Simulation summary

formula & space group & theory & heat of formation [eV/atom] \\
\hline
WNF & P-3 & r2SCAN & -1.40 \\